DFT results

vacant O site in amorphous In–Ga–Zn oxide (In:Ga:Zn = 4:1:1), mean across samples | r2SCAN + transition-state theory (remark: a learned potential made the glass; not checked against measurements) | diffusion activation energy of the defect (charge state +2, 100–400 °C): 1.27 eV
missing oxygen atom in amorphous In-Zn oxide with an In-to-Zn atomic ratio of 1:2, realization no. 4 of the 156-atom cell | DD-PBE0 + transition-state theory with r2SCAN prefactors (remark: a learned potential made the glass; not checked against measurements) | diffusion activation energy of the defect (charge state +2, 100–400 °C): 1.05 eV | log₁₀(D₀ / cm² s⁻¹) for charge state +2, 100–400 °C: -2.6
interstitial H in amorphous In-Ga-Zn oxide (In:Ga:Zn = 5:1:6), 162-atom sample no. 6 | DD-PBE0 + transition-state theory with r2SCAN prefactors (remark: a learned potential made the glass; the activation energy is too high, to judge by measurements) | diffusion activation energy of the defect (charge state +1, 100–400 °C): 1.09 eV | log₁₀(D₀ / cm² s⁻¹) for charge state +1, 100–400 °C: -1.1
interstitial H in amorphous In-Ga-Zn oxide (In:Ga:Zn = 1:3:6), mean over samples | HSE06 (relaxed in HSE06) + transition-state theory with r2SCAN prefactors (remark: a learned potential made the glass; the activation energy is too high, to judge by measurements) | diffusion activation energy of the defect (charge state +1, 100–400 °C): 1.13 eV
interstitial H in non-crystalline In2O3, realization no. 1 of the 180-atom cell | HSE06 (relaxed in HSE06) + transition-state theory with r2SCAN prefactors (remark: a learned potential made the glass; the activation energy is too high, to judge by measurements) | diffusion activation energy of the defect (charge state +1, 100–400 °C): 1.06 eV | log₁₀(D₀ / cm² s⁻¹) for charge state +1, 100–400 °C: -2.2
missing oxygen atom in amorphous In-Ga oxide with an In-to-Ga atomic ratio of 2:1, realization no. 4 of the 180-atom cell | DD-PBE0 + transition-state theory with r2SCAN prefactors (remark: a learned potential made the glass; not checked against measurements) | diffusion activation energy of the defect (charge state +2, 100–400 °C): 1.49 eV | log₁₀(D₀ / cm² s⁻¹) for charge state +2, 100–400 °C: -1.1
interstitial H in amorphous InGaZnO4 (cooled at 270 K/ps), 168-atom sample no. 7 | r2SCAN + transition-state theory (remark: a learned potential made the glass; the activation energy is too high, to judge by measurements) | diffusion activation energy of the defect (charge state +1, 100–400 °C): 1.19 eV | log₁₀(D₀ / cm² s⁻¹) for charge state +1, 100–400 °C: -1.2
missing oxygen atom in amorphous In-Ga oxide with an In-to-Ga atomic ratio of 1:2, realization no. 6 of the 180-atom cell | HSE06 (relaxed in HSE06) + transition-state theory with r2SCAN prefactors (remark: a learned potential made the glass; not checked against measurements; corrected for the glass's own relaxation) | diffusion activation energy of the defect (charge state +2, 100–400 °C): 1.59 eV | log₁₀(D₀ / cm² s⁻¹) for charge state +2, 100–400 °C: -0.7
H_i defect in amorphous In-Ga oxide, cation ratio In:Ga = 1:5, realization no. 4 of the 180-atom cell | HSE06 + transition-state theory with r2SCAN prefactors (remark: a learned potential made the glass; the activation energy is too high, to judge by measurements) | diffusion activation energy of the defect (charge state +1, 100–400 °C): 1.35 eV | log₁₀(D₀ / cm² s⁻¹) for charge state +1, 100–400 °C: -1.1
H_i defect in amorphous In-Zn oxide, cation ratio In:Zn = 5:1, realization no. 4 of the 174-atom cell | r2SCAN + transition-state theory (remark: a learned potential made the glass; the activation energy is too high, to judge by measurements) | diffusion activation energy of the defect (charge state +1, 100–400 °C): 1.28 eV | log₁₀(D₀ / cm² s⁻¹) for charge state +1, 100–400 °C: -1.6
interstitial H in amorphous In-Ga-Zn oxide (In:Ga:Zn = 2:1:3), 162-atom sample no. 7 | HSE06 + transition-state theory with r2SCAN prefactors (remark: a learned potential made the glass; the activation energy is too high, to judge by measurements) | diffusion activation energy of the defect (charge state +1, 100–400 °C): 1.24 eV | log₁₀(D₀ / cm² s⁻¹) for charge state +1, 100–400 °C: -1.4
H_i defect in amorphous Ga-Zn oxide, cation ratio Ga:Zn = 1:1, realization no. 2 of the 162-atom cell | DD-PBE0 + transition-state theory with r2SCAN prefactors (remark: a learned potential made the glass; the activation energy is too high, to judge by measurements) | diffusion activation energy of the defect (charge state +1, 100–400 °C): 1.15 eV | log₁₀(D₀ / cm² s⁻¹) for charge state +1, 100–400 °C: -1.2
interstitial H in a non-crystalline In-Ga-Zn mixed oxide (In:Ga:Zn = 2:3:1 by moles of metal), realization no. 5 of the 174-atom cell | DD-PBE0 + transition-state theory with r2SCAN prefactors (remark: a learned potential made the glass; the activation energy is too high, to judge by measurements) | diffusion activation energy of the defect (charge state +1, 100–400 °C): 1.58 eV | log₁₀(D₀ / cm² s⁻¹) for charge state +1, 100–400 °C: -1.1
interstitial H in a non-crystalline In-Ga-Zn mixed oxide (In:Ga:Zn = 2:1:2 by moles of metal), realization no. 1 of the 161-atom cell | HSE06 (relaxed in HSE06) + transition-state theory with r2SCAN prefactors (remark: a learned potential made the glass; the activation energy is too high, to judge by measurements) | diffusion activation energy of the defect (charge state +1, 100–400 °C): 1.12 eV | log₁₀(D₀ / cm² s⁻¹) for charge state +1, 100–400 °C: -0.8
H_i defect in amorphous In-Zn oxide, cation ratio In:Zn = 1:5, realization no. 3 of the 150-atom cell | HISS + transition-state theory with r2SCAN prefactors (remark: a learned potential made the glass; the activation energy is too high, to judge by measurements) | diffusion activation energy of the defect (charge state +1, 100–400 °C): 1.20 eV | log₁₀(D₀ / cm² s⁻¹) for charge state +1, 100–400 °C: -1.2
vacant O site in amorphous In–Ga–Zn oxide (In:Ga:Zn = 1:2:1), realization no. 2 of the 171-atom cell | r2SCAN + transition-state theory (remark: a learned potential made the glass; not checked against measurements; corrected for the glass's own relaxation) | diffusion activation energy of the defect (charge state +2, 100–400 °C): 1.20 eV | log₁₀(D₀ / cm² s⁻¹) for charge state +2, 100–400 °C: -2.5
H_i defect in amorphous Ga-Zn oxide, cation ratio Ga:Zn = 5:1, realization no. 2 of the 174-atom cell | r2SCAN + transition-state theory (remark: a learned potential made the glass; the activation energy is too high, to judge by measurements) | diffusion activation energy of the defect (charge state +1, 100–400 °C): 0.86 eV | log₁₀(D₀ / cm² s⁻¹) for charge state +1, 100–400 °C: -2.6
an O vacancy in amorphous In-Ga oxide (In:Ga = 1:1), 180-atom sample no. 2 | DD-PBE0 + transition-state theory with r2SCAN prefactors (remark: a learned potential made the glass; not checked against measurements; corrected for the glass's own relaxation) | diffusion activation energy of the defect (charge state +2, 100–400 °C): 1.20 eV | log₁₀(D₀ / cm² s⁻¹) for charge state +2, 100–400 °C: -1.6
an O vacancy in amorphous Ga-Zn oxide (Ga:Zn = 2:1), 168-atom sample no. 4 | DD-PBE0 + transition-state theory with r2SCAN prefactors (remark: a learned potential made the glass; not checked against measurements) | diffusion activation energy of the defect (charge state +2, 100–400 °C): 1.39 eV | log₁₀(D₀ / cm² s⁻¹) for charge state +2, 100–400 °C: -1.8
vacant O site in amorphous In–Ga–Zn oxide (In:Ga:Zn = 5:1:3), mean across samples | HISS + transition-state theory with r2SCAN prefactors (remark: a learned potential made the glass; not checked against measurements) | diffusion activation energy of the defect (charge state +2, 100–400 °C): 1.50 eV
vacant O site in amorphous In–Ga–Zn oxide (In:Ga:Zn = 1:1:2), realization no. 2 of the 162-atom cell | DD-PBE0 + transition-state theory with r2SCAN prefactors (remark: a learned potential made the glass; not checked against measurements) | diffusion activation energy of the defect (charge state +2, 100–400 °C): 1.40 eV | log₁₀(D₀ / cm² s⁻¹) for charge state +2, 100–400 °C: -1.1
missing oxygen atom in amorphous In-Zn oxide with an In-to-Zn atomic ratio of 1:3, realization no. 4 of the 153-atom cell | r2SCAN + transition-state theory (remark: a learned potential made the glass; not checked against measurements) | diffusion activation energy of the defect (charge state +2, 100–400 °C): 1.16 eV | log₁₀(D₀ / cm² s⁻¹) for charge state +2, 100–400 °C: -3.2
interstitial H in a non-crystalline In-Ga-Zn mixed oxide (In:Ga:Zn = 3:1:2 by moles of metal), realization no. 7 of the 168-atom cell | r2SCAN + transition-state theory (remark: a learned potential made the glass; the activation energy is too high, to judge by measurements) | diffusion activation energy of the defect (charge state +1, 100–400 °C): 1.33 eV | log₁₀(D₀ / cm² s⁻¹) for charge state +1, 100–400 °C: -0.4
an O vacancy in amorphous In-Zn oxide (In:Zn = 1:1), 162-atom sample no. 7 | HISS + transition-state theory with r2SCAN prefactors (remark: a learned potential made the glass; not checked against measurements; corrected for the glass's own relaxation) | diffusion activation energy of the defect (charge state +2, 100–400 °C): 1.51 eV | log₁₀(D₀ / cm² s⁻¹) for charge state +2, 100–400 °C: -1.8
vacant O site in amorphous In–Ga–Zn oxide (In:Ga:Zn = 1:3:2), realization no. 4 of the 168-atom cell | r2SCAN + transition-state theory (remark: a learned potential made the glass; not checked against measurements; corrected for the glass's own relaxation) | diffusion activation energy of the defect (charge state +2, 100–400 °C): 1.32 eV | log₁₀(D₀ / cm² s⁻¹) for charge state +2, 100–400 °C: -1.2
an O vacancy in amorphous In-Ga-Zn oxide (In:Ga:Zn = 4:2:3), 168-atom sample no. 3 | DD-PBE0 + transition-state theory with r2SCAN prefactors (remark: a learned potential made the glass; not checked against measurements; corrected for the glass's own relaxation) | diffusion activation energy of the defect (charge state +2, 100–400 °C): 1.65 eV | log₁₀(D₀ / cm² s⁻¹) for charge state +2, 100–400 °C: -0.9
interstitial H in a non-crystalline In-Ga-Zn mixed oxide (In:Ga:Zn = 3:1:1 by moles of metal), realization no. 3 of the 168-atom cell | HSE06 + transition-state theory with r2SCAN prefactors (remark: a learned potential made the glass; the activation energy is too high, to judge by measurements; corrected for the glass's own relaxation) | diffusion activation energy of the defect (charge state +1, 100–400 °C): 1.20 eV | log₁₀(D₀ / cm² s⁻¹) for charge state +1, 100–400 °C: -1.2
vacant O site in amorphous In–Ga–Zn oxide (In:Ga:Zn = 1:4:1), realization no. 3 of the 174-atom cell | HISS + transition-state theory with r2SCAN prefactors (remark: a learned potential made the glass; not checked against measurements) | diffusion activation energy of the defect (charge state +2, 100–400 °C): 1.53 eV | log₁₀(D₀ / cm² s⁻¹) for charge state +2, 100–400 °C: -1.5